Computed values

## YOsGa2 (space group P63/mmc)
DFT (r2SCAN) results
net spin moment: 0.00 μ_B/atom

## LuCrSe3 (space group R3c)
r2SCAN+rVV10 results
net spin moment: 0.60 μ_B/atom

## hexagonal SrZnGa (space group #187)
DFT (r2SCAN) results
net spin moment: 0.00 μ_B/atom

## BaSbAs (space group Cmmm)
r2SCAN+rVV10 results
net spin moment: 0.00 μ_B/atom

## orthorhombic ordered Cs$_{0.6}$Li$_{0.4}$F (space group #38)
DFT (r2SCAN) results
net spin moment: 0.00 μ_B/atom

## monoclinic AgCO$_2$ (silver oxalate) (space group #14)
r2SCAN+rVV10 results
net spin moment: 0.00 μ_B/atom

## rhombohedral La$_5$Lu$_3$Hf$_8$O$_{28}$ (space group #155)
r2SCANh results
net spin moment: 0.00 μ_B/atom

## cubic Ca$_7$Ni$_8$Zn$_6$Ge$_8$ (space group #225)
DFT (r2SCAN) results
net spin moment: 0.00 μ_B/atom

## K3CuC4 (space group P42/mcm)
DFT (r2SCAN) results
net spin moment: 0.00 μ_B/atom

## cubic LiHg (space group #225)
DFT (r2SCAN) results
net spin moment: 0.00 μ_B/atom

## KNaSeF6 (space group R3)
DFT (r2SCAN) results
net spin moment: 0.00 μ_B/atom

## orthorhombic Al$_3$PSe$_3$ (space group #25)
DFT (r2SCAN) results
net spin moment: 0.00 μ_B/atom

## tetragonal Tl$_2$O (thallium(I) oxide) (space group #137)
r2SCAN+rVV10 results
net spin moment: 0.00 μ_B/atom

## triclinic As$_2$P$_{12}$Se$_6$ (space group #1)
r2SCAN+D4 results
net spin moment: 0.00 μ_B/atom

## TmCu4Au (space group F-43m)
DFT (r2SCAN) results
remark: 4f moments left out
net spin moment: 0.00 μ_B/atom

## orthorhombic CsSbTeO$_6$ (space group #74)
DFT-PBEsol results
net spin moment: 0.00 μ_B/atom

## hexagonal Y$_2$NiSi$_3$ (space group #191)
DFT (r2SCAN) results
net spin moment: 0.00 μ_B/atom

## monoclinic NaCrTiO$_4$ (space group #11)
DFT (LDA) results
net spin moment: 0.00 μ_B/atom

## rhombohedral NiMnF$_6$ (space group #148)
r2SCAN+U+rVV10 results
net spin moment: 0.62 μ_B/atom
experimental value: saturation moment per atom 0.569 μB (LiSbF6 type, 4.2 K, magnetization vs 1/H)

## tetragonal CeMgF$_6$ (space group #84)
r2SCAN+U results
net spin moment: 0.00 μ_B/atom

## Ni9Si4B2 (space group I-42m)
DFT (r2SCAN) results
net spin moment: 0.00 μ_B/atom

## tetragonal K$_2$NiMnCl$_6$ (space group #83)
r2SCAN+U results
net spin moment: 0.00 μ_B/atom

## Cs4CdSe3 (space group P-6)
DFT (r2SCAN) results
net spin moment: 0.00 μ_B/atom

## PbMnF6 (space group R-3)
r2SCAN+U results
remark: the magnetic order is undecided
net spin moment: 0.38 μ_B/atom

## monoclinic K$_2$SrSnI$_6$ (space group #14)
DFT (r2SCAN) results
net spin moment: 0.00 μ_B/atom

## trigonal MgSiF$_6$ (magnesium fluorosilicate) (space group #163)
DFT (r2SCAN) results
net spin moment: 0.00 μ_B/atom

## cubic La$_3$AlC (space group #221)
DFT (r2SCAN) results
net spin moment: 0.00 μ_B/atom

## orthorhombic Tm$_2$AlO$_4$Br (space group #63)
DFT-PBE results
remark: 4f moments left out
net spin moment: 0.00 μ_B/atom

## rhombohedral MnThI$_6$ (space group #148)
r2SCAN+rVV10 results
net spin moment: 0.00 μ_B/atom

## tetragonal BiCdWO$_4$(AsO$_4$) (space group #82)
hybrid DFT (HSE06) results
net spin moment: 0.00 μ_B/atom

## rock-salt YSb (space group Fm-3m)
DFT-PBE results
net spin moment: 0.00 μ_B/atom

## scheelite-type strontium molybdate
r2SCANh results
net spin moment: 0.00 μ_B/atom